Within r²SCAN, ZrSe (space group Pnma) is found to have a ħω_p of 2.17 eV, a √⟨v_F²⟩ of 3.35 ×10⁵ m/s, a ρλ of 39.7 ×10⁻¹⁶ Ω m², an ω_p,min of 1.62 eV, a maximum plasma frequency of 2.42 eV and a resistivity × MFP along the best axis of 31.5 ×10⁻¹⁶ Ω m². hexagonal Ga3PdSc3Si2 (space group #189) was studied in r²SCAN, where its Sc 3d contribution to N(E_F) in states per eV per Sc atom equals 0.66, its Pd 4d contribution to N(E_F) in states per eV per Pd atom equals 0.27, its Ga 4s contribution to N(E_F) in states per eV per Ga atom equals 0.066, its Ga 4p contribution to N(E_F) in states per eV per Ga atom equals 0.21 and its Si 3p contribution to N(E_F) in states per eV per Si atom equals 0.15. Within r2SCAN+rVV10, KGdSe2 (space group R-3m) is found to have an electron DOS effective mass of 1.6 m₀, an effective density of states at the conduction band edge at 300 K of 5.1e+19 per cm³, an E(next same-spin CB) − E(lowest CB) of 0.00 eV, a m_h* of 0.80 m₀, a density-of-states mass m_d* for holes of 1.5 m₀ and an effective density of states in the valence band at 300 K of 4.6e+19 per cm³. cubic OsZnBa2O6 (space group #225) was studied in r²SCAN, where its Os atomic magnetic moment μ(Os) equals 0.89 μB and its O atomic magnetic moment μ(O) equals 0.08 μB. Within r²SCAN, orthorhombic In3Au2Pd2 (space group #65) is found to have a DOS at the Fermi level of 0.32 per eV per atom. tetragonal In5PdCa (space group #123) was studied in r²SCAN, where its reflectivity (450 nm) equals 65 %, its reflectivity (550 nm) equals 75 %, its reflectivity (633 nm) equals 74 % and its reflectivity (650 nm) equals 74 %. Within r2SCAN+rVV10, tetragonal Bi4Te2O9Br2 (space group #99) is found to have a calculated min. direct gap (incl. SOC) of 2.36 eV. Within r²SCAN, La8MgCu2 (space group C2/m) is found to have a La 5d electron count per atom (filled states) of 2.4, an E_F-referenced center of mass of the occupied La 5d partial DOS of -1.10 eV, a La 4f electron count per atom (filled states) of 0.1, an E_F-referenced center of mass of the occupied La 4f partial DOS of -0.84 eV, a Cu 3d electron count per atom (filled states) of 9.6 and an E_F-referenced center of mass of the occupied Cu 3d partial DOS of -3.19 eV. TaRuRhPt (space group Pmmm) was studied in r²SCAN, where its stiffness coefficient c44 equals 208 GPa, its stiffness coefficient c55 equals 215 GPa and its stiffness coefficient c66 equals 231 GPa. hexagonal Sn3PtNi2La3 (space group #189) was studied in r²SCAN, where its unsigned quadrupole coupling constant (QCC) of Ni equals 31.6 MHz, its maximum nickel nuclear quadrupole resonance (NQR) frequency equals 15.8 MHz, its Sn-site V_zz equals 9.35 ×10²¹ V/m² and its η_Q(Sn) equals 0.54. Within r2SCAN+rVV10, monoclinic In2Te2Se (space group #9) is found to have a bulk-to-shear modulus ratio of 1.89, a longitudinal speed of sound of 2.71 km s⁻¹, a shear wave velocity of 1.51 km s⁻¹, an average sound velocity of 1.68 km s⁻¹, a characteristic Debye temperature Θ of 155 K and a κ_L,min of 0.30 W m⁻¹ K⁻¹. cubic InLaFr2Br6 (space group #225) was studied in r2SCAN + spin-orbit coupling, where its spin splitting ΔE_VB equals 0.00 meV, its k-linear spin-splitting coefficient of the valence band equals 0.00 eV Å, its conduction-band spin splitting equals 0.00 meV and its spin-splitting strength α in the conduction band equals 0.00 eV Å. orthorhombic Cu3PtPd4 (space group #71) was studied in r²SCAN, where its volume equals 14 Å^3/atom. RhZn4 (space group I4/m) was studied in r²SCAN, where its average atomic basin volume of rhodium from Bader analysis equals 17.7 Å3 and its average atomic basin volume of zinc from Bader analysis equals 12.6 Å3. hexagonal Pt6Ca2Ge3 (space group #189) was studied in r²SCAN, where its perceptual lightness L* equals 75, its a* equals 1, its CIELAB b* equals -3 and its CIELAB chroma equals 3. YAgGa5 (space group P4/mmm) was studied in r²SCAN, where its hyperbolic bandwidth equals 0.00 eV and its mean ε2 over 800–2500 nm (interband only, no Drude term) equals 48. Within r²SCAN, trigonal Nb3C2 (space group #164) is found to have an unscreened free-electron (Drude) plasma energy of 2.61 eV, a smallest principal value of unscreened ħω_p of 1.30 eV, a lowest plasmon energy of 22.42 eV, a solar-weighted absorptance of an optically thick sample of 42 %, a fraction of daylight transmitted by a 10-nm-thick film of 18 % and a hyperbolic bandwidth of 0.00 eV. BiAlO3 (space group R-3c) was studied in r²SCAN, where its average atomic basin volume of bismuth from Bader analysis equals 15.7 Å3, its average atomic basin volume of aluminum from Bader analysis equals 3.1 Å3 and its average atomic basin volume of oxygen from Bader analysis equals 11.7 Å3. cubic SnEuCs2Cl6 (space group #225) was studied in r2SCAN+rVV10, where its E_f equals -2.1 eV atom⁻¹. Within r²SCAN, tetragonal GaZn4Ag4 (space group #139) is found to have a bulk modulus of 97 GPa. triclinic C6H7NO6S2 (space group #2) was studied in r2SCAN+rVV10, where its shortest H–O bond length equals 0.97 Å, its shortest C–H bond length equals 1.08 Å, its smallest carbon–carbon separation d_min equals 1.38 Å, its shortest O–N bond length equals 1.41 Å and its shortest O–S bond length equals 1.43 Å. monoclinic NiCuF4 (space group #14) was studied in r2SCAN+U, where its calculated energy band gap equals 2.8 eV. Within r²SCAN, monoclinic In2AgBa2 (space group #12) is found to have an ε″ (interband, 0.5 eV) of 55, an ε″ (interband, 0.75 eV) of 38, an ε″ (interband, 1 eV) of 28, an ε″ (interband, 1.25 eV) of 21, an ε″ (interband, 1.5 eV) of 17 and an ε″ (interband, 2 eV) of 13. Li2Ni3GaO8 (space group C2/m) was studied in r2SCAN+U, where its O 2p electron count per atom (filled states) equals 4.9 and its occupied O 2p band center relative to the valence band maximum equals -3.59 eV. Ba2IrPtSn4 (space group Amm2) was studied in r²SCAN, where its real relative permittivity (n² − k²) at 633 nm equals 2.4 and its imaginary permittivity ε″ at 633 nm equals 13. Within r²SCAN, monoclinic TlKF2 (space group #11) is found to have a m*_h,a of 0.55 m₀, a hole eff. mass (b direction) of 0.99 m₀ and a hole effective mass along c of 2.2 m₀. Within r²SCAN, monoclinic Sn2Ir3Ge2 (space group #12) is found to have an average atomic basin volume of iridium from Bader analysis of 20.6 Å3, an average atomic basin volume of tin from Bader analysis of 17.8 Å3 and an average atomic basin volume of germanium from Bader analysis of 16.1 Å3. rhombohedral Cs6OBr4 (space group #167) was studied in HSE06, where its calculated energy band gap equals 3.1 eV. Within r²SCAN, tetragonal Au3IrSc4 (space group #123) is found to have an unscreened free-electron (Drude) plasma energy of 5.67 eV, a lowest plasmon energy of 12.19 eV, a localized surface plasmon resonance quality factor −ε_1/ε_2 at 633 nm of 0.60, a solar-weighted absorptance of an optically thick sample of 40 %, a fraction of daylight transmitted by a 10-nm-thick film of 57 % and a hyperbolic bandwidth of 0.00 eV. Within r²SCAN, monoclinic Zn2IrSc8 (space group #12) is found to have a stiffness coefficient c11 of 118 GPa, a stiffness coefficient c12 of 48.8 GPa, a stiffness coefficient c13 of 59.9 GPa, a stiffness coefficient c22 of 122 GPa, a stiffness coefficient c23 of 51.5 GPa and a stiffness coefficient c33 of 118 GPa. SrPtZn2 (space group Cmcm) was studied in r²SCAN, where its reflectivity (450 nm) equals 48 %, its reflectivity (550 nm) equals 60 %, its reflectivity (633 nm) equals 65 % and its reflectivity (650 nm) equals 65 %. triclinic C22H18CuLu2N2O18 (space group #2) was studied in r2SCAN+rVV10, where its stiffness coefficient c44 equals 11.7 GPa, its stiffness coefficient c55 equals 18.5 GPa, its stiffness coefficient c66 equals 14.6 GPa, its stiffness coefficient c14 equals -0.6 GPa, its stiffness coefficient c15 equals 12.0 GPa and its stiffness coefficient c16 equals 6.6 GPa.